Simulation summary

compound; symmetry; method; result
LuHfAu4; P4/mmm; r2SCAN; "energy relative to competing phases 9 meV atom⁻¹; N(EF) 0.22 per eV per atom"
orthorhombic LiBF4; Pmn2_1; r2SCAN; energy relative to competing phases 10 meV atom⁻¹
GeCl2; Pnma; r²SCAN+rVV10; energy relative to competing phases 79 meV atom⁻¹
trigonal PbNb2CCl2; P-3m1; r²SCAN+rVV10; "energy relative to competing phases 44 meV atom⁻¹; N(EF) 0.46 per eV per atom"
W2Te3O15; R-3c; r2SCAN; "energy relative to competing phases 16 meV atom⁻¹; cohesive energy Ec 4.74 eV/atom"
orthorhombic ordered Sn2.5Si0.5O6P; Iba2; r²SCAN+rVV10; energy relative to competing phases 36 meV atom⁻¹
hexagonal SrAuSi; P-6m2; r2SCAN; "energy relative to competing phases 20 meV atom⁻¹; N(EF) 0.50 per eV per atom"
La2ScIn; P4/mmm; r2SCAN; "energy relative to competing phases 66 meV atom⁻¹; N(EF) 0.93 per eV per atom"
Mg4HgO5; R-3m; r2SCAN; energy relative to competing phases 24 meV atom⁻¹
monoclinic CuSi2P3; Cc; r²SCAN+rVV10; energy relative to competing phases -103 meV atom⁻¹
Ag2HgSnS4; I-42m; r2SCAN; energy relative to competing phases -3 meV atom⁻¹
orthorhombic In(NO2)Cl2; Cmcm; rev-vdW-DF2; energy relative to competing phases 104 meV atom⁻¹
ThPtGe; P63mc; r2SCAN; "energy relative to competing phases -86 meV atom⁻¹; N(EF) 0.22 per eV per atom"
Li12Zn3Al3Sn2; R3m; r2SCAN; "energy relative to competing phases 38 meV atom⁻¹; cohesive energy Ec 2.31 eV/atom; N(EF) 0.25 per eV per atom"
Ta2MoH2; Imm2; r2SCAN; "energy relative to competing phases 34 meV atom⁻¹; N(EF) 0.26 per eV per atom"
orthorhombic CsKAu; Pnma; r2SCAN; "energy relative to competing phases 36 meV atom⁻¹; N(EF) 0.78 per eV per atom"
rhombohedral Sc3BC; R-3m; r2SCAN; energy relative to competing phases 30 meV atom⁻¹
trigonal WB2Se2S2; P3m1; rev-vdW-DF2; energy relative to competing phases 47 meV atom⁻¹
orthorhombic ordered Cs0.5Rb0.5PbF3; Pmc2_1; r2SCAN; energy relative to competing phases 13 meV atom⁻¹
La2Si6O15; R-3c; r2SCAN; energy relative to competing phases 32 meV atom⁻¹
tetragonal LaAgBi2; P4/nmm; r2SCAN; "energy relative to competing phases -25 meV atom⁻¹; N(EF) 0.37 per eV per atom"
tetragonal La2CuSb2; P-4m2; r²SCAN+rVV10; "energy relative to competing phases 104 meV atom⁻¹; N(EF) 0.35 per eV per atom"
tetragonal Ti2VFe4Al; P4/mmm; r2SCAN; "energy relative to competing phases 21 meV atom⁻¹; cohesive energy Ec 4.78 eV/atom; N(EF) 0.06 per eV per atom"
triclinic CaGaAlO4; P1; HSE06; energy relative to competing phases 33 meV atom⁻¹